DFT results

Compound & Symmetry & Functional & C$_{33}$ [GPa] & C$_{44}$ [GPa] & C$_{66}$ [GPa] \\
\hline
CaPtO3 & Cmcm & DFT (PBEsol) & 324 & 66.7 & 85.5 \\
palladium chromium oxide PdCrO$_{2}$ & R$\bar{3}$m & rVV10 & 469 & 46.4 & 62.2 \\
Ti$_{3}$AlC$_{2}$ MAX phase & - & BLYP & 267 & 103 & 127 \\
beryllium boride Be$_{4}$B & P4/nmm & r²SCAN+D3 & 338 & 191 & 121 \\